With r2SCAN+rVV10, we obtain for GaEt3 adsorbed on bare cubic TaN(100), distorted (adsorbed as the whole molecule, 0.65 per square nanometre) (remark: the thin slab distorts; the surface is metastable, as it has a lower form) a shortest bond from adsorbate C to surface Ta of 2.70 Å, a shortest bond from adsorbate H to surface Ta of 2.26 Å, a shortest bond from adsorbate Ga to surface N of 2.01 Å, a largest change in Ga-C bond length on adsorption of 0.108 Å and a largest change in C-H bond length on adsorption of 0.014 Å.